DFT results

According to r²SCAN with semicore states, an O atom (bonded to 1 In and 2 Zn at 1.87 to 2.02 Å) in amorphous InGaZnO4 of low density (5.24 g/cm³) (defect-free, quenched sample 7) (remark: such values missed their lab check; a learned potential made the glass) has a quadrupole coupling C_Q of ¹⁷O of 4.69 MHz.
According to LAK on r²SCAN geometries, an O atom (bonded to 4 Zn; 2.95 Å from the defect) at an O vacancy holding one H (charge +1; as H on metal; the missing O was bonded to 1 Ga and 3 Zn; nearest metals Ga at 1.7 Å, Zn at 1.9 Å, Zn at 2.5 Å, Zn at 2.6 Å and Zn at 3.2 Å) in amorphous In-Ga-Zn oxide (In:Ga:Zn = 1:1:4) (remark: such values missed their lab check; a learned potential made the glass; includes a lasting rearrangement of the glass) has a quadrupole coupling C_Q of ¹⁷O of -2.31 MHz.
According to LAK on r²SCAN geometries, an O atom (bonded to 1 In and 2 Ga; 2.66 Å from the defect) at interstitial H (charge +1; as a hydroxyl; nearest metals Ga at 2.3 Å, In at 2.5 Å, In at 2.5 Å, Ga at 2.7 Å and Ga at 2.9 Å) in amorphous In-Ga mixed oxide with a molar In-to-Ga ratio of 1:2 (remark: such values missed their lab check; a learned potential made the glass) has a quadrupole coupling C_Q of ¹⁷O of 4.69 MHz.
According to r2SCAN, an O atom (bonded to 1 In and 2 Ga; 3.76 Å from the defect) at interstitial H (charge +1; as a hydroxyl; nearest metals Ga at 2.4 Å, In at 2.5 Å, Zn at 2.8 Å, Ga at 2.9 Å and In at 3.4 Å) in amorphous mixed oxide of indium, gallium and zinc in the atomic proportions 2:2:1 (remark: such values missed their lab check; a learned potential made the glass) has a quadrupole coupling C_Q of ¹⁷O of 6.67 MHz and a field-gradient asymmetry η of 0.44.
According to LAK on r²SCAN geometries, an O atom (bonded to 1 In, 1 Ga and 1 Zn; 2.51 Å from the defect) at interstitial H (charge -1; as a hydroxyl; nearest metals Zn at 2.3 Å, In at 2.6 Å, In at 2.7 Å, In at 3.0 Å and In at 3.0 Å) in amorphous mixed oxide of indium, gallium and zinc in the atomic proportions 2:1:1 (remark: such values missed their lab check; a learned potential made the glass; it may ionize in a larger cell; metals trap two of the electrons, and in HSE06 such forms are almost never as stable as charge +1) has a quadrupole coupling C_Q of ¹⁷O of 4.33 MHz.
At the LAK on r²SCAN geometries level, an O atom (bonded to 4 In at 2.10 to 2.45 Å) in amorphous In-Ga mixed oxide with a molar In-to-Ga ratio of 3:1 (quenched, defect-free, sample ID 2) (remark: such values missed their lab check; a learned potential made the glass) shows a quadrupole coupling C_Q of ¹⁷O of 4.07 MHz.
At the HSE06 on r²SCAN geometries level, an O atom (bonded to 1 In, 2 Ga and 1 Zn; 3.19 Å from the defect) at an O vacancy (charge +2; the missing O was bonded to 2 In and 1 Ga; nearest metals In at 2.2 Å, Ga at 2.5 Å, In at 2.5 Å, Zn at 3.4 Å and In at 3.9 Å) in amorphous mixed oxide of indium, gallium and zinc in the atomic proportions 1:1:2 (remark: such values missed their lab check; a learned potential made the glass; includes a lasting rearrangement of the glass) shows a quadrupole coupling C_Q of ¹⁷O of 3.42 MHz.
At the LAK on r²SCAN geometries level, an O atom (bonded to 2 In and 2 Zn; 3.82 Å from the defect) at interstitial H (charge +1; as a hydroxyl; nearest metals Zn at 2.3 Å, Zn at 2.4 Å, In at 2.7 Å, In at 2.8 Å and Ga at 2.9 Å) in amorphous In-Ga-Zn oxide (In:Ga:Zn = 4:2:3) (remark: such values missed their lab check; a learned potential made the glass; the structure isn't a minimum in HSE06; includes a lasting rearrangement of the glass) shows a quadrupole coupling C_Q of ¹⁷O of 1.37 MHz.
According to HSE06 on r²SCAN geometries, an O atom (bonded to 3 In and 1 Ga at 1.93 to 2.31 Å) in amorphous mixed oxide of indium, gallium and zinc in the atomic proportions 3:1:2 (quenched, defect-free, sample ID 5) (remark: such values missed their lab check; a learned potential made the glass) has a quadrupole coupling C_Q of ¹⁷O of -2.69 MHz.
According to LAK on r²SCAN geometries, an O atom (bonded to 3 Ga; 3.98 Å from the defect) at interstitial H (charge -1; as H on metal; nearest metals Ga at 1.5 Å, Ga at 2.5 Å, In at 2.5 Å, Ga at 3.0 Å and Ga at 3.2 Å) in amorphous In-Ga oxide (In:Ga = 1:5) (remark: such values missed their lab check; a learned potential made the glass; usually not the lowest form at this charge; includes a lasting rearrangement of the glass) has a quadrupole coupling C_Q of ¹⁷O of 6.04 MHz.
According to r²SCAN with semicore states, an O atom (bonded to 1 Ga and 2 Zn at 1.82 to 1.99 Å) (the lower in coupling of 2 such) in amorphous Ga-Zn mixed oxide with a molar Ga-to-Zn ratio of 2:1 (quenched, defect-free, sample ID 1) (remark: such values missed their lab check; a learned potential made the glass) has a quadrupole coupling C_Q of ¹⁷O of -4.09 MHz.
At the HSE06 on r²SCAN geometries level, an O atom (bonded to 1 In, 1 Ga and 1 Zn; 3.44 Å from the defect) at interstitial H (charge +1; as a hydroxyl; nearest metals Ga at 2.5 Å, Zn at 2.6 Å, Zn at 2.6 Å, Zn at 2.7 Å and Zn at 2.7 Å) in amorphous mixed oxide of indium, gallium and zinc in the atomic proportions 1:3:2 (remark: such values missed their lab check; a learned potential made the glass) shows a quadrupole coupling C_Q of ¹⁷O of 2.35 MHz.
At the HSE06 on r²SCAN geometries level, an O atom (bonded to 2 In and 2 Zn; 3.14 Å from the defect) at interstitial H (charge -1; as a hydroxyl; nearest metals Zn at 2.4 Å, Zn at 2.5 Å, In at 2.6 Å, Zn at 2.7 Å and In at 2.9 Å) in amorphous In-Zn oxide (In:Zn = 1:5) (remark: such values missed their lab check; a learned potential made the glass; it may ionize in a larger cell; metals trap two of the electrons, and in HSE06 such forms are almost never as stable as charge +1) shows a quadrupole coupling C_Q of ¹⁷O of -2.59 MHz.
According to r2SCAN, an O atom (bonded to 2 Ga and 2 Zn; 2.78 Å from the defect) at interstitial H (charge -1; as a hydroxyl; nearest metals Zn at 2.5 Å, Zn at 2.6 Å, Zn at 2.7 Å, Ga at 2.8 Å and Ga at 2.8 Å) in amorphous mixed oxide of indium, gallium and zinc in the atomic proportions 1:3:6 (remark: such values missed their lab check; a learned potential made the glass; metals trap two of the electrons, and in HSE06 such forms are almost never as stable as charge +1) has a quadrupole coupling C_Q of ¹⁷O of -2.97 MHz and a field-gradient asymmetry η of 0.84.
At the r2SCAN level, an O atom (bonded to 2 In and 2 Zn; 2.74 Å from the defect) at interstitial H (charge +1; as a hydroxyl; nearest metals Zn at 2.3 Å, In at 2.6 Å, In at 2.6 Å, Zn at 2.6 Å and In at 2.9 Å) in amorphous In-Zn mixed oxide with a molar In-to-Zn ratio of 2:1 (remark: such values missed their lab check; a learned potential made the glass) shows a quadrupole coupling C_Q of ¹⁷O of 1.46 MHz and a field-gradient asymmetry η of 0.85.
According to HSE06 on r²SCAN geometries, an O atom (neighbours Ga at 1.92 Å (which has 5 O), Zn at 1.98 Å (5 O), Zn at 1.98 Å (4 O), Ga at 2.14 Å (4 O); 2.7 Å from the defect) at an O vacancy (charge 0; the missing O was bonded to 1 In, 1 Ga and 2 Zn; nearest metals Ga at 1.7 Å, In at 1.9 Å, Zn at 2.0 Å, Zn at 2.6 Å and Ga at 2.8 Å) in amorphous In-Ga-Zn oxide (In:Ga:Zn = 2:1:3) (remark: such values missed their lab check; a learned potential made the glass; it may ionize in a larger cell) has a quadrupole coupling C_Q of ¹⁷O of 2.91 MHz and a field-gradient asymmetry η of 0.27.
According to r2SCAN, an O atom (bonded to 4 In; to 5 In without the defect; 3.57 Å from the defect) at an O vacancy (charge 0; the missing O was bonded to 3 In and 1 Zn; nearest metals In at 1.8 Å, Zn at 2.4 Å, In at 2.6 Å, In at 2.7 Å and In at 3.0 Å) in amorphous In-Zn mixed oxide with a molar In-to-Zn ratio of 5:1 (remark: such values missed their lab check; a learned potential made the glass; it may ionize in a larger cell) has a quadrupole coupling C_Q of ¹⁷O of -1.76 MHz and a field-gradient asymmetry η of 0.33.
According to r2SCAN, an O atom (bonded to 3 Ga; 3.13 Å from the defect) at an O vacancy (charge 0; the missing O was bonded to 3 Ga; nearest metals Ga at 1.5 Å, Ga at 1.6 Å, Ga at 2.5 Å, Ga at 3.3 Å and Ga at 3.3 Å) in non-crystalline Ga$_{2}$O$_{3}$ (remark: such values missed their lab check; a learned potential made the glass) has a quadrupole coupling C_Q of ¹⁷O of 4.97 MHz and a field-gradient asymmetry η of 0.42.
At the r²SCAN with semicore states level, an O atom (bonded to 2 Ga and 2 Zn at 1.84 to 2.29 Å) in amorphous mixed oxide of indium, gallium and zinc in the atomic proportions 2:1:2 (quenched, defect-free, sample ID 4) (remark: such values missed their lab check; a learned potential made the glass) shows a quadrupole coupling C_Q of ¹⁷O of 3.10 MHz.
At the LAK on r²SCAN geometries level, an O atom (bonded to 1 In and 2 Ga; 3.91 Å from the defect) at interstitial H (charge -1; as a hydroxyl; nearest metals Ga at 2.4 Å, Zn at 2.6 Å, In at 2.8 Å, In at 2.9 Å and Ga at 3.2 Å) in amorphous mixed oxide of indium, gallium and zinc in the atomic proportions 1:4:1 (remark: such values missed their lab check; a learned potential made the glass; metals trap two of the electrons, and in HSE06 such forms are almost never as stable as charge +1; the sign means little, as η is near 1) shows a quadrupole coupling C_Q of ¹⁷O of 3.45 MHz.
At the r2SCAN level, an O atom (bonded to 1 In and 2 Ga; 3.67 Å from the defect) at an O vacancy (charge 0; the missing O was bonded to 1 In and 2 Ga; nearest metals Ga at 1.6 Å, In at 1.6 Å, Ga at 2.7 Å, Ga at 3.0 Å and In at 3.2 Å) in amorphous In-Ga mixed oxide with a molar In-to-Ga ratio of 1:1 (remark: such values missed their lab check; a learned potential made the glass) shows a quadrupole coupling C_Q of ¹⁷O of 5.16 MHz and a field-gradient asymmetry η of 0.24.
At the r2SCAN level, an O atom (bonded to 1 In and 2 Ga; 3.01 Å from the defect) at interstitial H (charge +1; as a hydroxyl; nearest metals Ga at 2.4 Å, Zn at 2.7 Å, Zn at 2.8 Å, Zn at 2.9 Å and Ga at 3.0 Å) in amorphous mixed oxide of indium, gallium and zinc in the atomic proportions 3:1:1 (remark: such values missed their lab check; a learned potential made the glass) shows a quadrupole coupling C_Q of ¹⁷O of 5.84 MHz and a field-gradient asymmetry η of 0.64.
At the r²SCAN with semicore states level, an O atom (bonded to 4 In at 2.02 to 2.36 Å) in amorphous In2O3 (defect-free, quenched sample 4) (remark: such values missed their lab check; a learned potential made the glass) shows a quadrupole coupling C_Q of ¹⁷O of 1.86 MHz.
At the r²SCAN with semicore states level, an O atom (bonded to 2 In and 1 Ga at 1.84 to 2.06 Å) in amorphous mixed oxide of indium, gallium and zinc in the atomic proportions 4:1:1 (quenched, defect-free, sample ID 3) (remark: such values missed their lab check; a learned potential made the glass) shows a quadrupole coupling C_Q of ¹⁷O of 4.09 MHz.